Calculated properties

Compound  Symmetry  Case  Theory  Remark  Energy of formation [eV]
Ag8Cu  P-3m1, no. 164  neutral Cu(Ag) defect (site 4 of 4), 36-atom cell, Ag-rich  PET-OMat-S (machine-learned potential)  -  0.05
K2BaThS4  P2/m, no. 10  neutral V(Ba) defect, 32-atom cell, from the pure elements  r²SCAN  -  7.99
LaAl2Si2  P-3m1, no. 164  neutral N(i) defect, 45-atom cell, from the pure elements  PET-OMat-S (machine-learned potential)  -  -0.74
CsRu2As2  I4/mmm, no. 139  neutral Ru(As) defect, 25-atom cell, from the pure elements  r²SCAN+rVV10  -  4.41
Sc4InGeC2  P-6m2, no. 187  neutral Sc(Ge) defect, 32-atom cell, from the pure elements  PET-OMAD-S (machine-learned potential)  -  1.56
Sc3SiSe2  C2/c, no. 15  neutral H(i) defect, 36-atom cell, from the pure elements  DFT-LDA  doubtful: it includes the strain energy of another functional's geometry  -0.03
Sc10As3Se3  P31m  neutral Sc vacancy (5-fold site), 48-atom cell, from the pure elements  r²SCAN  -  1.25
Au3In  Pm-3m, no. 221  neutral C(i) defect, 32-atom cell, Au-rich  PET-MAD-S 1.6 (machine-learned potential)  -  3.80
Ga3BN2As2  Cm, no. 8  neutral N(B) defect, 32-atom cell, from the pure elements  mBEEF  doubtful: it includes the strain energy of another functional's geometry  4.12
Chevrel-phase YMo6S8  R-3  neutral S vacancy (next to 3 Mo and 1 Y), 30-atom cell, from the pure elements  r²SCAN+SOC  doubtful: it includes the strain energy of another functional's geometry  3.55
TiSiO4 (titanium orthosilicate)  P6_3mc, no. 186  neutral Cu(i) defect, 36-atom cell, from the pure elements  HSE  doubtful: it includes the strain energy of another functional's geometry  3.14
InAl3P2As2  P3m1  neutral P-on-Al antisite (next to 4 P), 32-atom cell, from the pure elements  DFT-LDA  doubtful: it includes the strain energy of another functional's geometry  2.62
MgSc3Pt2  Pmc2_1, no. 26  neutral V(Pt) defect (next to 4 Mg and 5 Sc), 24-atom cell, from the pure elements  r²SCAN  -  3.36
NbW3Se7Te  P3m1, no. 156  neutral V(W) defect (site 2 of 3), 48-atom cell, from the pure elements  PET-OMAD-S (machine-learned potential)  doubtful: it includes the strain energy of another functional's geometry  3.00
MgLa3O  Pm-3m, no. 221  neutral V(O) defect, 40-atom cell, from the pure elements  GGA-PBEsol  -  6.97
Ru6Al5P  Immm, no. 71  neutral V(Al) defect (site 1 of 3), 24-atom cell, from the pure elements  GGA-PBEsol  -  3.63